Simulation summary

compound & symmetry & case & theory & result \\
\hline
Al2 Co1 Cu1 & I4/mmm & - & WC & E$_f$ -0.41 eV/atom \\
Mn1 O8 Zn6 & Fm$\bar{3}$m & - & DFT (PBEsol) & net magnetization 0.20 Bohr magnetons per atom \\
Ga1 Hf2 O6 Rb1 & P4/mmm & under 2.5 GPa & r2SCAN meta-GGA & computed bandgap 2.22 eV \\
SrMg3PbN4 & P1 & P1 order with 46% unlike pairs & PET-MAD-S 1.6+D3(BJ) (machine-learned potential) & G$_{VRH}$ 50.85 GPa; E$_{Hill}$ 130.0 GPa; maximum phonon frequency at Γ (simulation cell) 652.5 cm^-1; Voigt-Reuss-Hill Poisson ratio ν$_{VRH}$ 0.278; v$_L$ (polycrystal) 5.560 km/s; transverse acoustic velocity v$_T$ in polycrystalline form 3.084 km/s \\